Computed values

Within HSE06-D3(BJ)//r2SCAN+rVV10 with a CCSD(T) cluster correction, the etch step (*O)3SiF + CF4(g) → (*O)2SiF2 + *OCF3 (CF4 breaking the Si-O back bond) on amorphous SiO2 with a surface F coverage of 4.1 nm⁻² (Si site with initial bond lengths Si-F 1.56 Å and Si-O 1.61, 1.62, 1.64 Å, breaking the 1.64 Å bond, 1.45 nm² cell) (remark: not checked against measurements; one patch of a glass that a learned potential made; one site of one small amorphous model; the surface is metastable, as it has a lower form) is found to have an energy of adsorption before reaction (negative = favourable) of -0.24 eV and a relative energy of the product (separated reactants = 0) of -1.32 eV.